Calculated properties

* NiPdSn8 [C222, No. 21]: PET-OMat-S (machine-learned potential) minimum optical phonon frequency ω_min at the Γ point (imaginary modes negative) 44.40 cm⁻¹
* ordered Mg0.5Zn0.5S [P-4m2, No. 115], +1.5% biaxial strain in the (001) plane, other dimensions held: GGA-PBEsol minimum optical phonon frequency ω_min at the Γ point (imaginary modes negative) 101.6 cm⁻¹, ε∞ (isotropic average) 5.026, mean long-wavelength refractive index 2.242, birefringence n∥ − n⊥ relative to the optic axis -0.041
* Sc2Au2Zn3 [C2/m, No. 12]: PET-OMAD-S (machine-learned potential) minimum optical phonon frequency ω_min at the Γ point (imaginary modes negative) 63.01 cm⁻¹
* Sc5Co4Ge [P4/mmm, No. 123]: PET-OMat-S (machine-learned potential) minimum optical phonon frequency ω_min at the Γ point (imaginary modes negative) 61.14 cm⁻¹
* CoPd3Ni4 [I4/mmm, No. 139]: r²SCAN minimum optical phonon frequency ω_min at the Γ point (imaginary modes negative) 109.5 cm⁻¹
* TaRhAuZn [I-4m2, No. 119]: PET-OMat-S (machine-learned potential) minimum optical phonon frequency ω_min at the Γ point (imaginary modes negative) 102.8 cm⁻¹
* C7H5As [Pc, No. 7]: r2SCAN+D3(BJ)-ATM minimum optical phonon frequency ω_min at the Γ point (imaginary modes negative) 18.55 cm⁻¹, ε∞ (isotropic average) 3.107, mean long-wavelength refractive index 1.763
* Sc3Cu2Hg [P4/mmm, No. 123]: HSE minimum optical phonon frequency ω_min at the Γ point (imaginary modes negative) 74.16 cm⁻¹
* Fe2CoPt3Ni2 [R3m, No. 160]: EAM (force field) minimum optical phonon frequency ω_min at the Γ point (imaginary modes negative) 30.25 cm⁻¹
* Ag2SiTe3 [Imm2, No. 44]: GGA-PBEsol minimum optical phonon frequency ω_min at the Γ point (imaginary modes negative) 25.87 cm⁻¹
* antiperovskite Ba3SnO [Pm-3m, No. 221], +1.5% uniaxial strain along [001]: GGA-PBEsol minimum optical phonon frequency ω_min at the Γ point (imaginary modes negative) 39.29 cm⁻¹
* C2H6IN [Pbca, No. 61]: rVV10 minimum optical phonon frequency ω_min at the Γ point (imaginary modes negative) 15.28 cm⁻¹